{"formula": "ScNbB2", "sg": "Amm2", "xc": "r2SCAN", "formation energy [eV per atom]": -0.66}
{"formula": "ScTi2B6", "sg": "P6/mmm", "xc": "r2SCAN", "formation energy [eV per atom]": -1.05}
{"formula": "BaIr2As2", "sg": "I4/mmm", "xc": "r2SCAN+rVV10", "formation energy [eV per atom]": -0.75}
{"formula": "LaCd2SbO6", "sg": "P-1", "xc": "r2SCAN", "formation energy [eV per atom]": -2.07}
{"formula": "CdMo6Se8", "sg": "R-3", "xc": "r2SCAN", "formation energy [eV per atom]": -0.60}
{"formula": "magnesium orthotellurate", "sg": "R-3", "xc": "HSE06", "formation energy [eV per atom]": -2.18}
{"formula": "NaSrHg2", "sg": "P4/mmm", "xc": "r2SCAN", "formation energy [eV per atom]": -0.39}
{"formula": "Pb2(BO3)F", "sg": "P1", "xc": "r2SCAN", "formation energy [eV per atom]": -2.01}
{"formula": "Lu2Rh3Cd", "sg": "P-3m1", "xc": "r2SCAN", "formation energy [eV per atom]": -0.82}
{"formula": "MgTi2B2O2", "sg": "R-3m", "xc": "r2SCAN+rVV10", "formation energy [eV per atom]": -2.12}
{"formula": "HfTiMo", "sg": "Imma", "xc": "r2SCAN", "formation energy [eV per atom]": -0.06}
{"formula": "Sn12As2P7", "sg": "P3m1", "xc": "r2SCAN", "formation energy [eV per atom]": 0.00}
{"formula": "KNbN2", "sg": "I-42d", "xc": "HSE06", "formation energy [eV per atom]": -0.86}
{"formula": "SrPbO2", "sg": "C2/c", "xc": "r2SCAN", "formation energy [eV per atom]": -2.08}
{"formula": "RhBO3", "sg": "P6_322", "xc": "r2SCAN", "formation energy [eV per atom]": -1.67}
{"formula": "TlYO2", "sg": "R-3m", "xc": "r2SCAN", "formation energy [eV per atom]": -2.57}